Formula & Space group & System & Theory & Remark & Result \\
\hline
CsGdSeS & P2/m & - & LDA+U+SOC & - & theoretical band gap E$_{g}$ 1.37 eV \\
MgCdS2 & Cm & - & LDA & doubtful: it includes the strain energy of another functional's geometry & total-energy difference E − E(ordered Pmc21) 0.493 meV atom⁻¹ \\
WSn$_{4}$S$_{8}$Se$_{2}$ & P3m1 & - & OFR2 & - & N(E) within ~0.4 eV of E$_{F}$ 0.161 states/eV per atom \\
KTiTe$_{2}$ & R3m & constrained to the KZrTe$_{2}$ lattice & PET-OMat-S (machine-learned potential) & - & Voigt–Reuss–Hill shear modulus 15.97 GPa; Hill Young's modulus E$_{H}$ 39.53 GPa; C11 47.62 GPa; C12 11.64 GPa; C13 14.26 GPa; C33 51.24 GPa \\